First-principles data

Within rev-vdW-DF2//r2SCAN+rVV10, a neutral N atom on Si's site in clean Si(001)-(2×1) under +1.5% biaxial strain (2.44 nm² surface cell) (remark: r2SCAN+rVV10 missed its lab check; includes a rearrangement of the surface; the dopant has lost some of that site's bonds) is found to have a segregation energy from the ninth atomic layer to the second atomic layer (negative if favourable) of -1.01 eV.